The reaction hexyne → C6H10* (in which the surface's Si-N bond parts; hexyne = 3-hexyne) on NH2/NH-terminated amorphous Si3N4 (4.3 NH2/nm², 4.3 NH/nm²) (at a gas pressure of 10 Pa, in a 1.16 nm² simulation cell) was studied in transition-state theory on rev-vdW-DF2//r2SCAN+rVV10 (remark: this method missed its lab check on sticking probabilities; its edge-sharing tetrahedra may be unusually reactive; one patch of a glass that a learned potential made; the adsorbed and transition states count from slightly different forms of the surface; the reference surface relaxed to a lower form; the slab has a lower form; the surface rearranged as it relaxed; with estimated vibrations), where its log₁₀ of the net reaction rate per surface site (s⁻¹) at 150 °C, side reactions ignored equals -16.0, its log₁₀ of the net reaction rate per surface site (s⁻¹) at 250 °C, side reactions ignored equals -13.2, its log₁₀ of the net reaction rate per surface site (s⁻¹) at 350 °C, side reactions ignored equals -11.2 and its log₁₀ of the net reaction rate per surface site (s⁻¹) at 450 °C, side reactions ignored equals -9.8.

The reaction MoO2Cl2 → MoOCl2* + O* at a full inhibitor layer of butanethiol (bound by BuSH → C4H9* + S* + ½ H2; 2.7 per nm²) on clean W(110) (at a gas pressure of 10 Pa, in a 1.48 nm² simulation cell) was studied in transition-state theory on r2SCAN+rVV10 (remark: not checked against measurements; from a constrained structure, not a true saddle; the adsorbed precursor is ionized, so this holds only at about one per cell; the inhibitors move aside, over an unknown barrier; with estimated vibrations), where its log₁₀ of the net reaction rate per surface site (s⁻¹) at 250 °C, side reactions ignored equals 4.2, its log₁₀ of the net reaction rate per surface site (s⁻¹) at 400 °C, side reactions ignored equals 4.2 and its log₁₀ of the net reaction rate per surface site (s⁻¹) at 550 °C, side reactions ignored equals 4.1.

The reaction O-[C3H9Si]* + Ru(EtCp)2 → O-Ru(EtCp)* + [C3H9Si]EtCp (Ru(EtCp)2 = bis(ethylcyclopentadienyl)ruthenium) at a full inhibitor layer of (dimethylamino)trimethylsilane (bound by SiMe3(NMe2) + H* → SiC3H9* + C2H7N; 2.5 per nm²), less one molecule per cell, on OH-terminated α-cristobalite SiO2(101) (single silanols, 4.9 OH/nm²) (at a gas pressure of 10 Pa, in a 1.63 nm² simulation cell) was studied in transition-state theory on rev-vdW-DF2//r2SCAN+rVV10 (remark: not checked against measurements; a higher saddle may lie on the way; from a constrained structure, not a true saddle; the separated products may be too high; with estimated vibrations), where its log₁₀ of the net reaction rate per surface site (s⁻¹) at 150 °C, side reactions ignored equals -38.0, its log₁₀ of the net reaction rate per surface site (s⁻¹) at 250 °C, side reactions ignored equals -31.4 and its log₁₀ of the net reaction rate per surface site (s⁻¹) at 350 °C, side reactions ignored equals -26.9.

The reaction [C4H9O3P]H* + Hf(NMe2)4 → [C4H9O3P]Hf(NMe2)3* + HNMe2 (Hf(NMe2)4 = tetrakis(dimethylamido)hafnium) at a full inhibitor layer of butylphosphonic acid (bound by BuPO3H2 + OH* → PC4H10O3* + H2O; 5.4 per nm²) on a-Al2O3 slab with 7.2 surface OH per nm² (at a gas pressure of 10 Pa, in a 1.11 nm² simulation cell) was studied in transition-state theory on r2SCAN+rVV10 (remark: not checked against measurements; a chelated product may be lower; a product has no bond to the surface, and might desorb; from a constrained structure, not a true saddle; one patch of a glass that a learned potential made; other bonds change too; the reference layer relaxed to a lower form; the slab has a lower form; the top may be a constrained point on the way into the layer; with estimated vibrations), where its log₁₀ of the net reaction rate per surface site (s⁻¹) at 150 °C, side reactions ignored equals -11.3, its log₁₀ of the net reaction rate per surface site (s⁻¹) at 250 °C, side reactions ignored equals -10.2 and its log₁₀ of the net reaction rate per surface site (s⁻¹) at 350 °C, side reactions ignored equals -9.4.

Within transition-state theory on r2SCAN+rVV10, the reaction Hf(NMe2)4 → C8H23HfN4* + H* (by C-H scission; Hf(NMe2)4 = tetrakis(dimethylamido)hafnium) at a full inhibitor layer of aniline (bound by aniline → C6H6N* + ½ H2; 1.9 per nm²), less one molecule per cell, on bare Ru(0001) (1.57 nm² cell, gas at 10 Pa) (remark: not checked against measurements; with estimated vibrations) is found to have a log₁₀ of the net reaction rate per surface site (s⁻¹) at 150 °C, side reactions ignored of 4.1, a log₁₀ of the net reaction rate per surface site (s⁻¹) at 250 °C, side reactions ignored of 4.1 and a log₁₀ of the net reaction rate per surface site (s⁻¹) at 350 °C, side reactions ignored of 4.0.

The reaction InCp → C5H4In* + H* (by C-H scission, with the H going to the surface's N; InCp = (cyclopentadienyl)indium) on bare (100) face of TiN (at a gas pressure of 10 Pa, in a 1.16 nm² simulation cell) was studied in transition-state theory on r2SCAN+rVV10 (remark: this method missed its lab check on sticking probabilities; its electronic state is in doubt; the product can fall back, so it assumes a further step that takes 1 s; with estimated vibrations), where its log₁₀ of the net reaction rate per surface site (s⁻¹) at 150 °C, side reactions ignored equals -15.0, its log₁₀ of the net reaction rate per surface site (s⁻¹) at 250 °C, side reactions ignored equals -14.5, its log₁₀ of the net reaction rate per surface site (s⁻¹) at 350 °C, side reactions ignored equals -14.1 and its log₁₀ of the net reaction rate per surface site (s⁻¹) at 450 °C, side reactions ignored equals -13.8.

Within transition-state theory on HSE06-D3(BJ)//r2SCAN+rVV10, the reaction [C4H9S]* + HfCl4 → Cl* + [C4H9S]HfCl3 at a full inhibitor layer of butanethiol (bound by BuSH + OH* → C4H9S* + H2O; 3.3 per nm²) on amorphous HfO2 with 6.7 OH per nm² (1.19 nm² cell, gas at 10 Pa) (remark: not checked against measurements; from a constrained structure, not a true saddle; one patch of a glass that a learned potential made; the products lie above the transition state; with estimated vibrations) is found to have a log₁₀ of the net reaction rate per surface site (s⁻¹) at 150 °C, side reactions ignored of -4.1, a log₁₀ of the net reaction rate per surface site (s⁻¹) at 250 °C, side reactions ignored of 0.5 and a log₁₀ of the net reaction rate per surface site (s⁻¹) at 350 °C, side reactions ignored of 2.5.

The reaction MoO2Cl2 → MoO2Cl* + Cl* at a full inhibitor layer of (diethylamino)trimethylsilane (bound by SiMe3(NEt2) → C4H10N* + SiC3H9*; 1.3 per nm²), less one molecule per cell, on clean Mo(110) (at a gas pressure of 10 Pa, in a 1.54 nm² simulation cell) was studied in transition-state theory on rev-vdW-DF2//r2SCAN+rVV10 (remark: not checked against measurements; an upper limit; with estimated vibrations), where its log₁₀ of the net reaction rate per surface site (s⁻¹) at 250 °C, side reactions ignored equals 4.2, its log₁₀ of the net reaction rate per surface site (s⁻¹) at 400 °C, side reactions ignored equals 4.2 and its log₁₀ of the net reaction rate per surface site (s⁻¹) at 550 °C, side reactions ignored equals 4.1.